crystal, symmetry, functional, mean nearest-neighbour (NN) distance of strontium for a coordination number of 2 [Å]
orthorhombic Ag2Rh2CaSr3N2, Fmmm, r²SCAN, 2.689